Calculated properties

- hexagonal BN, defect pair of C on the N site and C on the N site, at the measured lattice, charge -1, spin 1/2, about C2v symmetry, nucleus: B with 2 N at 1.45 to 1.46 Å and 1 C at 1.48 Å, 1.48 Å from the atom with the most spin, mean of 2 alike: r²SCAN on HSE06 geometries quadrupole coupling eQVzz/h of ¹¹B 4.07 MHz, net spin on the atom (in its Voronoi cell) 0.033 electrons